First-principles data

With transition-state theory on r2SCAN+rVV10, we obtain for the reaction C4H11OSi* + H2 → SiMe3(OMe) + H* at a full inhibitor layer of methoxytrimethylsilane (bound by SiMe3(OMe) → SiC4H11O* + ½ H2; 2.6 per nm²) on bare molybdenum(110) (1.54 nm² surface unit cell, gas-phase pressure of 10 Pa) (remark: this method missed its lab check on layers' densities and losses; a barrierless path may exist; a higher saddle may lie on the way; a lower path may exist; the adsorbed molecule has a nearly broken bond; the saddle covers only part of the step) an Arrhenius activation energy Ea with the adsorbed state as initial state, T = 250 °C of 0.52 eV, a log10 of the prefactor of the reaction from the adsorbed state in s⁻¹ at 250 °C of 11.7 and a lg(k/s⁻¹) for the reaction starting from the adsorbed state, 250 °C of 6.7.

With r2SCAN, we obtain for PdAl2 (Fm-3m) (r2SCAN structure) a vF (Fermi-surface average) of 11.7 ×10⁵ m/s.

With r2SCAN, we obtain for an O atom (bonded to 3 In and 1 Zn at 2.01 to 2.33 Å) in amorphous phase of In-Ga-Zn-O with 3:1:2 cation stoichiometry (quenched, defect-free, sample ID 1) (remark: such values missed their lab check; a learned potential made the glass) a NQCC C_Q for ¹⁷O of 3.89 MHz and an asymmetry ηQ of the quadrupole coupling tensor of 0.74.

With ωB97X-D3(BJ), we obtain for gaseous SnI⁻ (triplet, anion of: tin monoiodide) a Sn–I distance of 2.827 angstrom.